Computed values

CoFePt2 (P4/mmm); GGA-PBEsol; net moment 1.37 μB per atom
As3Bi7 (Cm), biaxially strained by -1% in the (010) plane; DFT-LDA (remark: doubtful); density of states within about 0.2 eV of the Fermi level 0.144 states/eV per atom